First-principles data

FeRu2V5 (space group I4/mmm, tetragonal) by DFT (PBEsol) → B0 256 GPa
Bi4U3Y (space group Pm-3m, cubic) by PET-OMat-S (machine-learned potential) → B0 56 GPa
Na2Li4W3O12 (space group P-1) by MACE-MPA-0 (machine-learned potential) → B0 36 GPa
Y2NiP (space group Amm2) by SevenNet-0 (machine-learned potential) → B0 82 GPa